First-principles data

At the r2SCAN level, Sr3Pd2Pt2Ga4 (P-3m1, no. 164) shows a R at λ = 450 nm of 58 %, a R at λ = 550 nm of 67 %, a R at λ = 633 nm of 63 % and a R at λ = 650 nm of 60 %.